Calculated properties

Compound; Space group; Functional; Lowest optical phonon at the zone centre (negative if imaginary) [cm⁻¹]
Ru1 Se1 Zr6; P-1; MACE-MPA-0 (machine-learned potential); -39.22